First-principles data

CuI* → Cu* + I* on Cu(111) / optB88-vdW//rev-vdW-DF2 (remark: this method puts whole depositions too far uphill) / reaction energy at infinite separation of the adsorbed species 0.04 eV
In-Ga-Zn oxide (amorphous, 1:1:4 metal atomic ratio), O atom (bonded to 1 In and 3 Zn; 3.58 Å from the defect) at an O vacancy (charge +2; the missing O was bonded to 1 In and 3 Zn; nearest metals In at 1.6 Å, Zn at 2.5 Å, Zn at 2.5 Å, Zn at 2.7 Å and Ga at 3.0 Å) / DFT (r2SCAN) (remark: not checked against measurements; a learned potential made the glass; without the cell's charged background, about 0.2 eV higher per unit of positive charge; with the core hole its sign may differ) / initial-state O 1s core-level shift (CLS) from the mean O binding energy in the defect-free film 0.09 eV / change in the atom's initial-state O 1s binding energy on introducing the defect -0.07 eV
bcc Mo Σ11 (332)[1-10] symmetric tilt grain boundary containing Ag, area per solute atom of 0.93 nm² / RPBE (remark: only its sign in r2SCAN was checked against measurements) / solute-induced change in the work of separation per solute atom in the Rice-Wang model, lowest-energy site on either fracture surface (negative = embrittling) -1.47 eV
the third transition state in the aqueous cleavage of the Si-N bond of SiF2-NH in the ring SiF2NH(SiH2NH)2 (a cluster model of silicon nitride) by HF, 3 further explicit waters, etchant at 1 mol/L, associative path; at this point: Si-O forms / B3LYP-D4/C-PCM / Si–N distance to the leaving group 1.904 angstrom / magnitude of the imaginary wavenumber 60 1/cm / internuclear distance of the nascent Si–O bond 3.039 angstrom / angle between the incoming and leaving groups at the reaction center 69 °
H2S adsorbed on amorphous Al2O3 with 7.2 F per nm², 0.90 intact molecules per nm² / ωB97M-V//r²SCAN+rVV10 (remark: not checked against measurements; one small patch, and a learned potential made the glass; the surface is metastable, as it has a lower form; a bond of the surface opens) / ΔE_ads (negative means binding) -0.86 eV
reaction H2* + F* → HF* + H* on Mo/Si-terminated tetragonal MoSi2(110) / harmonic transition-state theory on r²SCAN+rVV10//rev-vdW-DF2 (remark: the same calculation in rev-vdW-DF2 missed its lab check on barriers) / log10(k_f/s⁻¹) at 200 °C, per site at unit coverages -0.3 / log10(k_f/s⁻¹) at 300 °C, per site at unit coverages 1.9 / log10(k_f/s⁻¹) at 400 °C, per site at unit coverages 3.4 / log₁₀(k_−1/s⁻¹), reverse step, per site with θ = 1 for each reacting adsorbate, T = 300 °C 10.9
HfO2 (Pca2₁) doped with Ce at 6.25% of the cation sublattice, (111) thin film under +1% epitaxial strain, equal biaxial, one Hf30Ce2O64 SQS supercell, single-domain, Cartesian 1 along the longest lattice vector of the polar cell, 3 along +P with fluorite as the zero of polarization / DFT (LDA) (remark: not checked against measurements) / elastic stiffness C44 90 GPa / elastic stiffness C55 88 GPa / elastic stiffness C66 128 GPa
otherwise H-covered (0001) surface of 4H-SiC, reaction SiCl2(g) → SiCl2* (addition to dangling bonds; the Si atom bridges the two sites) at two neighbouring top atoms (bare Si and bare Si), periodic surface cell, 0.98 nm² / RPBE//r²SCAN+rVV10 (remark: not checked against measurements; its electronic state is in doubt) / reaction energy from separated reactants to product -2.10 eV
shorted PbTiO3-based FeCAP (P4mm phase, (001) orientation) with Pt(001) electrodes, 17 cation planes thick, ending in TiO2, fcc Pt strained to fit the film, abrupt single-domain model, with Sn in place of all the outermost cations at its top interface, polarized away from the top interface, at the interface that the polarization points away from / r²SCAN+rVV10 (remark: not checked against measurements) / interfacial O–Pt contact density (O in the film, Pt in the electrode) 13.3 per nm² / shortest contact distance between film O and electrode Pt atoms 2.13 angstrom / average O(film)–Pt(electrode) contact distance 2.13 angstrom / interfacial Sn–Pt contact density (Sn in the film, Pt in the electrode) 26.6 per nm² / shortest contact distance between film Sn and electrode Pt atoms 3.29 angstrom / average Sn(film)–Pt(electrode) contact distance 3.29 angstrom
In-Zn-O in the amorphous phase (In:Zn at. ratio 1:5), 12 non-hydroxyl O atoms (those within 4 Å of the defect) at interstitial H (charge +1; as a hydroxyl; nearest metals Zn at 2.3 Å, Zn at 2.4 Å, Zn at 2.4 Å, Zn at 2.5 Å and Zn at 2.9 Å) / DFT (r2SCAN) (remark: not checked against measurements; a learned potential made the glass; includes a lasting rearrangement of the glass; without the cell's charged background, about 0.2 eV higher per unit of positive charge) / average initial-state O 1s BE shift vs. the same atoms in the defect-free cell -0.14 eV
fluorite AuAl2(110) roughened by a half-monolayer strip of its own atoms between two straight steps, about 12.0 Å between adjacent steps, 102 Å² simulation cell area / r²SCAN + Boltzmann transport (remark: this method missed its lab check on pure metals; the bare face reconstructs in this cell) / surface diffuseness 1 − p (0 = fully specular) 0.481 / (ρ_film − ρ_0)·t/2 for a thick film with two identical surfaces, averaged over current directions 8.54 μΩ cm nm / per-surface coefficient of the 1/thickness term in thick-film resistivity along [1-10], parallel to the step edges 6.40 μΩ cm nm / excess resistivity–thickness product per surface in the thick-film limit, with current along [001] normal to the step edges 10.71 μΩ cm nm
an O vacancy with added N near the interface of amorphous Al2O3 on amorphous InGa3Zn2O8, 0.3 Å into the amorphous InGa3Zn2O8 from interface 1 / DFT (r2SCAN) (remark: one site in one model; shallow levels aren't counted; a nearby site is lower; a lower state of another sort isn't counted; includes a wider rearrangement of the stack) / equilibrium charge state for E_F = E_VBM of a-InGa3Zn2O8 4 e / equilibrium defect charge in the n-type limit, E_F = E_C of amorphous InGa3Zn2O8 -1 e